Simulation summary

Pt3Sn (P63/mmc), (0001) surface, 4.6 Å film / r²SCAN+D3(BJ)+SOC / density of states within about 0.2 eV of the Fermi level 0.994 states/eV per atom
Cu (R-3m) / r²SCAN+D3(BJ) / density of states within about 0.2 eV of the Fermi level 0.290 states/eV per atom / mean Fermi velocity 10.41 10⁵ m/s
CrB-type MnB, (001) slab, 13.2 Å thick film / DFT-r2SCAN / density of states within about 0.2 eV of the Fermi level 0.346 states/eV per atom / spin polarisation near the Fermi level 0.33 % / largest spin moment on one atom 3.112 μB
vanadium iridium carbide (V$_{2}$IrC) (R3m, rhombohedral), (11$\bar{2}$0) slab, 4.2 Å thick film / HSEsol / density of states within about 0.2 eV of the Fermi level 0.697 states/eV per atom
tantalum selenide (TaSe$_{2}$) (R$\bar{3}$m, rhombohedral) / optB88-vdW / density of states within about 0.2 eV of the Fermi level 0.612 states/eV per atom / mean Fermi velocity 4.390 10⁵ m/s
Ti-Ir compound Ti$_{4}$Ir$_{3}$, (10-10) film, thickness ~13 Å, Hf replacing the outermost Ti atoms / HISS / density of states within about 0.2 eV of the Fermi level 0.371 states/eV per atom
Zr-Ni compound Zr$_{3}$Ni (Cmcm, orthorhombic), (110) slab, 12.3 Å thick film / HSEsol / density of states within about 0.2 eV of the Fermi level 0.646 states/eV per atom
titanium chromium nitride (Ti$_{3}$CrN$_{4}$) (R$\bar{3}$m, rhombohedral), (11$\bar{2}$0) slab, 7.4 Å thick film / DFT-r2SCAN / density of states within about 0.2 eV of the Fermi level 0.318 states/eV per atom / spin polarisation near the Fermi level 16.76 % / largest spin moment on one atom 3.198 μB